{"compound": "Fe₃Pt₂Ni₂", "space_group": "P-1, triclinic", "method": "DFT (LDA)", "magnetic moment per atom [μB/atom]": 1.41}
{"compound": "tetragonal Sr₂CoWO₆", "system": "(100)-oriented surface, 11.0 Å thick", "method": "DFT-r2SCAN", "remark": "not the ground state", "magnetic moment per atom [μB/atom]": 0.30}